First-principles data

HSE06-D3(BJ)//r2SCAN+rVV10 run on Si(111) terminated with one H per outermost Si atom, etch step F2(g) → F (on a further H) + F (on a further Si), with the surface's Si-H parted, which frees HF (the first reaction of F2 near the Si-H end group's bond of (*Si)3SiH), lateral cell area of 1.15 nm² (remark: not checked against measurements) finished: reaction energy (from the separated reactants to the product) = -6.78 eV
r2SCAN meta-GGA run on InGaZnO4 (P2/m), Li on Zn's site next to W on In's site, Ga and Zn ordered in rows, charge +2, on the In site with 6 O at 2.15 to 2.21 Å (remark: such values missed their lab check) finished: initial-state O 1s binding-energy shift from the perfect crystal (one atom 3.1 Å from the defect's centre, the 2nd highest in value of 3 sorts there) = 1.16 eV, initial-state O 1s binding-energy shift from the perfect crystal (one atom 3.1 Å from the defect's centre, the highest in value of 3 sorts there) = 1.36 eV, initial-state O 1s binding-energy shift from the perfect crystal (one atom 3.8 Å from the defect's centre) = 0.93 eV, initial-state O 1s binding-energy shift from the perfect crystal (one atom 3.9 Å from the defect's centre) = 0.31 eV